hexagonal La2O3 (P-3m1), vacancy of O, charge -2, spin 1, on the O site with 4 La at a mean 2.39 Å, about C3v symmetry, nucleus: La with 6 O at 2.42 to 2.81 Å, with the most spin by HSE06 -> net spin on the atom (in its Voronoi cell) 0.441 electrons, net s spin on the atom (in its PAW sphere) 0.009 electrons, net p spin on the atom (in its PAW sphere) 0.015 electrons, net d spin on the atom (in its PAW sphere) 0.167 electrons, net f spin on the atom (in its PAW sphere) 0.014 electrons
single Cl-for-O substitution in an amorphous InGaZnO4 model obtained by cooling at 270 K ps⁻¹, at an O site with original Ga–O bonds of 1.90 and 2.04 Å and In–O bonds of 2.12 and 2.30 Å by r2SCAN (remark: a learned potential made the glass; not checked against measurements; one site in one model; includes a lasting rearrangement of the glass) -> reaction energy of filling the O vacancy (negative if favourable) (from ½Cl2, charge 0 when empty and +1 when filled, Fermi level at the conduction band minimum) -1.96 eV, reaction energy of filling the O vacancy (negative if favourable) (from ½Cl2, charge +2 when empty and +1 when filled, Fermi level at the conduction band minimum) -0.56 eV
single Mg_Si defect 1.5 Å beneath the Si-terminated IrSi(011) surface, indexed with b < a < c by r2SCAN+rVV10 on rescaled rev-vdW-DF2 geometries (remark: the same calculation in rev-vdW-DF2 missed its lab check on pure metals) -> substitution energy (Mg taken from solid Mg, Si returned to solid Si) 1.83 eV
silicon (111), monolayer hydrogen-terminated (one H per top Si atom), after 5.2 H per nm² are replaced by fluorine, reaction H(surface) + 1/2 F2(g) → F(surface) + 1/2 H2(g), simulation cell with a 1.15 nm² cross-section parallel to the surface by RPBE//r2SCAN+rVV10 (remark: r2SCAN+rVV10 missed its lab check on metals) -> mean reaction energy (from zero up to this coverage) -3.51 eV
first TS on the Si–C cleavage pathway for water attack on the SiCN model cluster Si(NH2)3-CH2SiH3 in aqueous solution, 3 further explicit waters, in pure water, associative path; at this point: Si-O forms by ωB97M-V/SMD//B3LYP-D4 -> Si-C Wiberg bond order (bond to the leaving group) 0.78, intrinsic atomic orbital charge on the central Si 1.66 e, intrinsic atomic orbital charge on the leaving C -1.10 e, Si-O Wiberg bond order (forming bond) 0.14
SiO2(101) (α-cristobalite, single SiOH: 4.9 nm⁻²), O atom (in C6H19GaHfN3O2; bonded to Ga and Hf) of the adsorbed product of the step Ga-O-H* + Hf(NMe2)4 → Ga-O-Hf(NMe2)3* + HNMe2 (earlier: GaMe3 binds at O-H and loses Me as CH4, then H2O replaces the grafted group's Me with OH, releasing CH4 (twice)), surface coverage 0.61 nm⁻² by PBEsol ΔSCF on r2SCAN+rVV10 geometries (remark: its lab check passed, but had no case like this; the product may have lower forms) -> core-level O 1s binding energy (from the vacuum level of the adsorbate-free surface, calibrated to one measured line) 536.14 eV, core-level O 1s binding-energy shift (relative to the substrate's own line) -1.81 eV
α-Al2O3 (R-3c, No. 167), Br substitutional on O (BrO), μ_tot(q = 0) = 1 μB, μ_tot(q = -1) = 0 μB by HISS + one-dimensional multiphonon theory with HSE06 coupling (remark: one charge is never the lowest (negative U); near or past the s-wave limit, so it only shows fast capture; such values missed their lab check badly, and real capture can be far faster) -> direct multiphonon capture cross-section at 300 K (electron capture at charge 0) 9.2e-14 cm²
monoclinic ZrO2, Pt substitutional on Zr (PtZr), ground-state configuration in each charge state by HSE06 (remark: the supercell may bias an open shell's anisotropy; not checked against measurements) -> slope of the formation energy with tensile biaxial strain in the (001) plane (charge +1, Fermi level at the valence band top) 147 meV/%, slope of the formation energy with tensile strain under uniaxial stress along [100] (charge +1, Fermi level at the valence band top) 21 meV/%
gaseous CoI2⁺, quintet, cation of: cobalt diiodide by r2SCAN-D4//ωB97X-D3(BJ) (remark: the triplet is spin-contaminated, so the true gap may differ much; a ground state's spin is unsure) -> electronic energy of the triplet relative to the quintet 0.55 eV
gaseous V(NH2)3, name: triamidovanadium by ωB97M-V//ωB97X-D3(BJ) -> V 3d share of the orbital emptied by vertical ionization 82 %, V 4s share of the orbital emptied by vertical ionization 12 %, root-mean-square radius of the orbital emptied by vertical ionization 1.1 Å
wurtzite GaN with 4.17% Ca and 4.17% Hf on the cation sublattice, σ = 0, single SQS configuration, Ga44Ca2Hf2N48 by r2SCAN+rVV10 -> effective coordination number of Ga 4.0, mean bond length of Ga 1.949 Å, effective coordination number of Ca 4.0, mean bond length of Ca 2.243 Å, effective coordination number of Hf 4.0, mean bond length of Hf 2.039 Å
clean AlN(10-10), reaction Si (adatom) + Al (top layer) → Si (top layer) + Al (adatom) (an adatom's exchange into the top layer), 1.23 nm² cell by HSE06-D3(BJ)//r2SCAN+rVV10 (remark: not checked against measurements) -> reaction energy 0.12 eV
atomic I on the mixed N/Ti-terminated TiN(100) surface by RPBE//rev-vdW-DF2 (remark: the same calculation in rev-vdW-DF2 missed its lab check on binding energies) -> harmonic free energy of adsorption at 10 Pa (200 °C) -1.58 eV, harmonic free energy of adsorption at 10 Pa (300 °C) -1.38 eV, harmonic free energy of adsorption at 10 Pa (400 °C) -1.18 eV
TaC (Fm-3m), interstitial Au by optB86b-vdW on r2SCAN geometries (remark: not checked against measurements; it pushes an atom of C off its site) -> solution energy (against bulk Au) 10.09 eV
W(110)/a-SiO2/W(110) (+1.8 O/nm²), Si atom (bonded to 3 O at 1.61 to 1.69 Å and 1 Si at 2.39 Å; 2.6 Å into the amorphous SiO2 from the electrode's outer plane) in a stack by r2SCAN ΔSCF (remark: atoms' shifts narrowly missed their lab check; one small model of the interface; the stack has a lower, rebuilt form; the shift's zero is unsure by a few tenths of an eV; the frozen core made Si's shifts 12% too large in test molecules) -> core-level Si 2p binding-energy shift (relative to the mean line 3 to 5.5 Å from the metal in the amorphous SiO2) -1.26 eV
body-centered cubic Mo(211) with one adsorbed N atom in each surface cell, slab cell with in-plane area A = 146 Å^2 by r2SCAN -> mean Mo-N bond length between added atoms and the substrate 1.98 Å
SiO2 on Si0.75Ge0.25(001) strained to Si, Si dangling bond (backed by two Si and one Ge, a model of the Pb1 centre) near the interface, 1.0 Å into the Si0.75Ge0.25 from interface 1, total charge 0, reaction: Si• + HCl → Si-Cl + H by HISS (remark: one path at one site in one model; not checked against measurements) -> reaction energy (final less initial state) 1.24 eV
a-Si2N2O with NH2, OH and NH surface densities of 1.7, 3.4 and 3.4 nm⁻², reaction N-H* + Ru(tmm)(CO)3 → N-Ru(CO)3(tmm·H)* (Ru(tmm)(CO)3 = tricarbonyl(trimethylenemethane)ruthenium), cell footprint 1.18 nm² by r2SCAN+rVV10 (remark: not checked against measurements; its edge-sharing tetrahedra may be unusually reactive; one patch of a glass that a learned potential made; the slab has a lower form) -> reaction energy (from the separated reactants to the adsorbed products) 0.14 eV
(2×2)-O/Ru(0001) (0.25 ML, hcp hollow), C atom (bonded to 3 H and Si; one of 3 alike) of intact adsorbed trimethyl(pyrrolidino)silane, surface coverage 0.99 nm⁻² by r2SCAN+rVV10 -> bond length C-H 1.09 Å, bond length C-Si 1.87 Å, height above the adsorbate-free surface's top heavy atom 4.7 Å
C (Fd-3m), F on C's site, net spin 1 μB at charge +2 and 0 μB at charge +1 by r2SCAN (remark: may be a broken-symmetry spin state; one charge would lose its carrier to a band) -> mass-weighted displacement ΔQ between the charge states (+2/+1) 2.20 amu^½ Å, largest displacement of an atom between the charge states (+2/+1) 0.49 Å
ZnF2(110), reaction Zn* + 2 F* + 2 HCl(g) → Zn vacancy + ZnCl2(g) + 2 HF(g) at a top Zn atom (originally bonded to 5 F), 1.65 nm² cell by r2SCAN+rVV10 (remark: this method missed its lab check on which materials etch) -> overall reaction energy per atom removed 2.72 eV
Si-substituted perovskite BaTiO3 (1 Si on Ti sites per 8 formula units), R3m symmetry, cell clamped at its zero-stress size and shape, pseudocubic a ≤ b ≤ c, single domain, T = 0 K by LDA (remark: the same calculation in r2SCAN+rVV10 missed its lab check; functionals give different space groups; the cell is polar, so this may be a frozen ferroelectric's response) -> mean static permittivity 119, static permittivity along a 119, static permittivity along b 119, static permittivity along c 119
amorphous In-Zn oxide (In:Zn = 1:3), O atom (neighbours Zn at 2.03 Å (which has 5 O), In at 2.04 Å (5 O), Zn at 2.05 Å (4 O), Zn at 2.11 Å (4 O); 2.87 Å from the defect) at interstitial H (charge -1; as H on metal; nearest metals Zn at 1.7 Å, Zn at 1.8 Å, In at 2.7 Å, Zn at 2.7 Å and Zn at 2.9 Å) by r2SCAN ΔSCF (remark: not checked against measurements; a learned potential made the glass; usually not the lowest form at this charge; without the cell's charged background, about 0.2 eV higher per unit of positive charge) -> core-level O 1s binding-energy shift (relative to its element's mean in the defect-free film) 0.12 eV
an O vacancy near the interface of Si4O5N2 on Si(001), 2.7 Å into the amorphous Si4O5N2 from interface 2, at a site bonded to 2 Si by HSE06 (remark: one site in one model; a lower state of another sort isn't counted; this method missed its lab check) -> effective correlation energy U (charge +1) -0.24 eV
gas-phase dissociative ionization e⁻ + InMe(NH2)2 → InMe(NH2)⁺ + NH2 + 2 e⁻ by r2SCAN-D4//ωB97X-D3(BJ) (remark: not checked against measurements) -> thermochemical threshold energy at 0 K 9.20 eV
CoSi2 (Fm-3m), Mo migration by the interstitial mechanism by r2SCAN -> Bader charge of Mo (in the lowest state) 0.30 e, magnetic moment of Mo (in the lowest state) 0.0 μB, relaxation volume (in the lowest state) 13.4 Å³, shortest Mo-Si distance (in the lowest state) 2.47 Å, shortest Mo-Co distance (in the lowest state) 2.65 Å
gas-phase dissociation Mo(O)Me → MoO + CH3 by B2GP-PLYP-D3(BJ)//ωB97X-D3(BJ) (remark: not checked against measurements) -> bond dissociation energy at 0 K 2.88 eV
bare Ge(100), with buckled dimers (p(2×2)), etch step (*Ge)2(*GeBr)GeBr → (*Ge)2GeBr2 + *Ge (Br moving from its neighbour; once the site has reacted with 1 Br2), 1.28 nm² cell by RPBE//r2SCAN+rVV10 (remark: r2SCAN+rVV10 missed its lab check on barriers; other bonds change too; the saddle covers only part of the step; the saddle may be that of another motion) -> activation barrier 0.87 eV
Si4O5N2 in the amorphous state, reaction Si-N + HF → Si-F + H-N of one molecule with one Si-N bond, single representative site, d(Si–N) = 1.73 Å, attacked Si coordination: 2 O + 2 N, leaving N coordination: 3 Si, ∠Si–N–Si = 131° and 131° to the breaking bond by r2SCAN+rVV10 (remark: a learned potential made the glass; the highest of 2 saddles; rough, as the saddle's unstable mode wasn't resolved; the attacked bond doesn't fully break; a higher saddle may lie on the way) -> zero-point correction to the transition-state energy (relative to the free gas and the empty glass) 0.08 eV
an O vacancy in amorphous In-Ga-Zn oxide (In:Ga:Zn = 5:1:3), 168-atom sample no. 4 by HSE06 (relaxed in HSE06) (remark: a learned potential made the glass; not checked against measurements; the RPA puts such levels lower in energy; corrected for the glass's own relaxation) -> transition level below conduction band (+2/0, between each charge's most stable site) -0.45 eV
removal of NCO from gaseous GeCl3(NCO) to leave GeCl3 by ωB97M-V//ωB97X-D3(BJ) (remark: not checked against measurements) -> bond dissociation energy at 0 K 3.85 eV
tetragonal Y2Ni2In (P4/mbm, No. 127), at the r2SCAN equilibrium geometry by r2SCAN + Boltzmann transport with a constant mean free path (remark: this method missed its lab check; the bands' parts of the mean Hall coefficient nearly cancel, so unequal scattering could change even its sign) -> apparent carrier density from the size of the mean Hall coefficient at 295 K 9.84 ×10²² cm⁻³, Hall mobility at 295 K per nm of mean free path 0.413 cm²/(V s)